Calculated properties

rhombohedral BiAs (R3m), neutral boron at an interstitial site (B_i), 32-atom cell, As-rich growth conditions by PET-MAD-S 1.6 (machine-learned potential) -> ΔE_f 2.69 eV
tetragonal Ge (I4_1/amd), neutral fluorine at an interstitial site (F_i), in-plane strain: +1% biaxial, plane: (001), cell size: 32 atoms, μ_i = μ_i(pure element) by PBEsol -> ΔE_f -1.83 eV
trigonal PbGeSi4 (P3m1), neutral silicon vacancy (V_Si) (site 2 of 4), relative to the pure elements, supercell of 24 atoms by PBE -> ΔE_f -0.03 eV
hexagonal Sc2GaBi3 (P-6m2), neutral bismuth vacancy (V_Bi) (7-fold site), relative to the pure elements, supercell of 24 atoms by WC (remark: doubtful: it includes the strain energy of another functional's geometry) -> ΔE_f 1.24 eV
monoclinic Mg2AlInP2O10 (P2_1), neutral oxygen vacancy (V_O) (site 7 of 10), relative to the pure elements, supercell of 32 atoms by SevenNet-0 (machine-learned potential) -> ΔE_f 4.08 eV
MgInAlO4 (R3m), neutral O vacancy (next to 1 Al and 3 Mg), 28-atom cell, from the pure elements by SevenNet-l3i5 (machine-learned potential) -> ΔE_f 6.67 eV
In2Si2O7 (C2/m), neutral O vacancy (site 1 of 3), 33-atom cell, from the pure elements by SevenNet-l3i5 (machine-learned potential) -> ΔE_f 5.06 eV
InAl2N2P (P3m1), neutral N vacancy (next to 3 Al and 1 In), 24-atom cell, from the pure elements by LAK (remark: doubtful: it includes the strain energy of another functional's geometry) -> ΔE_f 3.46 eV
rhombohedral Au5Sn (R32), neutral interstitial gold (Au_i), 24-atom cell, Sn-rich growth conditions by PET-OMAD-S (machine-learned potential) -> ΔE_f 1.84 eV
6H-ZnS (P63mc), neutral Zn vacancy (site 2 of 3), 36-atom cell, S-rich by PBE+D4 (remark: doubtful: it includes the strain energy of another functional's geometry) -> ΔE_f 1.96 eV
tetragonal LaCu2Ge2 (I4/mmm), neutral lanthanum-on-copper antisite defect (La_Cu), relative to the pure elements, supercell of 25 atoms by PET-OMAD-S (machine-learned potential) -> ΔE_f 1.57 eV
hexagonal TiTaAlC (P6_3mc), neutral tantalum-on-titanium antisite defect (Ta_Ti), relative to the pure elements, supercell of 32 atoms by PBE -> ΔE_f 0.42 eV
monoclinic ordered Ge0.5625Si0.4375 (Pm), neutral germanium vacancy (V_Ge) (site 5 of 9), 32-atom cell, Ge-rich growth conditions by MACE-MPA-0 (machine-learned potential) -> ΔE_f 1.91 eV
zinc blende InSb, neutral antimony vacancy (V_Sb), 32-atom cell, Sb-rich growth conditions by PBE (remark: doubtful) -> ΔE_f 2.18 eV
GaAl2PAs2 (Pm), neutral P interstitial, 24-atom cell, from the pure elements by r2SCAN+D3(BJ) (remark: doubtful: it includes the strain energy of another functional's geometry) -> ΔE_f 3.19 eV
B20 NiSi (P213), neutral Si vacancy, 32-atom cell, Si-rich by PBEsol -> ΔE_f -0.29 eV
monoclinic MgPbZr2S6 (Pm), neutral interstitial lead (Pb_i), relative to the pure elements, supercell of 30 atoms by LDA (remark: doubtful: it includes the strain energy of another functional's geometry) -> ΔE_f 0.07 eV
triclinic Na4CuPdF8 (P-1), neutral fluorine vacancy (V_F) (site 3 of 4), relative to the pure elements, supercell of 28 atoms by r2SCAN+rVV10 (remark: doubtful: it includes the strain energy of another functional's geometry) -> ΔE_f 3.80 eV
trigonal TaWMoP3 (P3m1), neutral hydrogen at an interstitial site (H_i), relative to the pure elements, supercell of 24 atoms by WC (remark: doubtful: it includes the strain energy of another functional's geometry) -> ΔE_f 0.13 eV
hexagonal ScGa3C3 (P6_3/mmc), neutral gallium-on-scandium antisite defect (Ga_Sc), relative to the pure elements, supercell of 56 atoms by PET-MAD-S 1.6+D3(BJ) (machine-learned potential) -> ΔE_f 4.78 eV
trigonal Sn2SSe2Te (P3m1), neutral tellurium-on-selenium antisite defect (Te_Se) (site 2 of 2), relative to the pure elements, supercell of 24 atoms by PBE+D3(BJ) -> ΔE_f 0.47 eV
rhombohedral TlGaPAs (R3m), neutral hydrogen at an interstitial site (H_i), relative to the pure elements, supercell of 28 atoms by PBEsol+D3 (remark: doubtful: it includes the strain energy of another functional's geometry) -> ΔE_f 0.92 eV
orthorhombic TaW2MoSe8 (Pmm2), neutral tantalum-on-tungsten antisite defect (Ta_W) (site 1 of 2), relative to the pure elements, supercell of 24 atoms by PET-OMat-S (machine-learned potential) (remark: doubtful: it includes the strain energy of another functional's geometry) -> ΔE_f -0.51 eV
orthorhombic WB4 (Immm), neutral boron vacancy (V_B), (001) biaxial strain ε = +1.5%, 40-atom cell, W-rich limit by PET-MAD-S 1.6 (machine-learned potential) -> ΔE_f 1.86 eV
orthorhombic Bi2Al4O9 (Pbam), neutral oxygen vacancy (V_O) (site 2 of 4), relative to the pure elements, supercell of 30 atoms by PBE -> ΔE_f 6.32 eV
monoclinic LiCuO (C2/m), neutral oxygen vacancy (V_O) (next to 3 Cu and 1 Li), relative to the pure elements, supercell of 24 atoms by SevenNet-l3i5 (machine-learned potential) -> ΔE_f 3.27 eV
W2MoS5Se, neutral sulfur vacancy (V_S) (site 3 of 5) in a sheet, relative to the pure elements, supercell of 27 atoms by PET-MAD-S 1.6 (machine-learned potential) -> ΔE_f 2.81 eV
HfTiB4 (P6/mmm), neutral Ti vacancy, 24-atom cell, from the pure elements by PET-OMAD-S (machine-learned potential) -> ΔE_f 5.32 eV
Cd3Zn2O5 (R-3m), neutral Cd-on-Zn antisite, 30-atom cell, from the pure elements by vdW-DF-cx (remark: doubtful: it includes the strain energy of another functional's geometry) -> ΔE_f 0.76 eV
WMoSSe3 (Cm), neutral Mo interstitial, 24-atom cell, from the pure elements by PBE+D3(BJ) -> ΔE_f 2.88 eV
Pb2SSe (R-3m), neutral Se-on-Pb antisite, 28-atom cell, from the pure elements by PET-OMat-S (machine-learned potential) -> ΔE_f 2.23 eV
cubic CdS (F-43m), neutral hydrogen at an interstitial site (H_i), 32-atom cell, S-rich growth conditions by PBE+D3(BJ) (remark: doubtful: it includes the strain energy of another functional's geometry) -> ΔE_f 1.96 eV